DFT results

## niobium mononitride in Fm-3m, no. 225, constant hydrostatic P = 8 GPa, tension ∥ [111], other σij relaxed, σ and ε referenced to the state under P alone
RPBE results
remark: in r2SCAN the structure is unstable, or nearly so, even before it's strained
true tensile stress (at 30% tensile strain): 69.5 GPa
true tensile stress (at 32.5% tensile strain): 75.7 GPa
true tensile stress (at 35% tensile strain): 81.6 GPa
true tensile stress (at 37.5% tensile strain): 86.8 GPa
true tensile stress (at 40% tensile strain): 91.2 GPa
true tensile stress (at 42.5% tensile strain): 94.7 GPa

## adsorbed cyclo-CH2CH2CH2CH2CH2CH2 on the (100) surface of iridium
rev-vdW-DF2 results
remark: this method missed its lab check on binding energies
harmonic free energy of adsorption at 10 Pa (200 °C): 0.32 eV
harmonic free energy of adsorption at 10 Pa (300 °C): 0.55 eV
harmonic free energy of adsorption at 10 Pa (400 °C): 0.78 eV